Calculated properties

formula, symmetry, functional, net spin moment [Bohr magnetons per atom]
tantalum disilicide, I4/mmm, DFT-r2SCAN, 0.00
AuCu3-type Sn₃Th, -, r²SCAN+rVV10, 0.00
zinc cyanamide, I4̄2d, r²SCAN+rVV10, 0.00
In₂CuAsTe₂, Cm, r²SCAN+rVV10, 0.00
SnZrSe₄, Imm2, rev-vdW-DF2, 0.00
Zr₄CaO₉, C2/m, DFT-r2SCAN, 0.00
BiYTe₃, R3m, HSE06+D3, 0.00
NiZr₂As, P2₁/m, DFT-r2SCAN, 0.00
Sr-åkermanite (strontium magnesium disilicate), -, DFT-r2SCAN, 0.00
Al₁₃Pd₂, P1̄, DFT-r2SCAN, 0.00
orthorhombic perovskite lanthanum gallate, -, DFT-r2SCAN, 0.00
Sn2Sb2Te4S, P-3m1, HSE06+D3, 0.00
MnMgBi₂O₆, P2₁/c, DFT-r2SCAN, 0.00
Ga₂Sr₂I, P6₃/mmc, rev-vdW-DF2, 0.00
calcium oxide, -, r²SCAN+U+rVV10, 0.00
AlFeLa₂O₆, P2₁/c, r²SCAN+U, 0.00